Simulation summary

crystal, functional, largest hopping integral in the frontier d bands [eV], variation in orbital energy among the frontier d orbitals [eV], bandwidth W of the frontier d manifold [eV], dimension of the network formed by the dominant hoppings tij
zircon-type terbium chromate(V), DFT (r2SCAN), 0.085, 0.04, 1.05, 3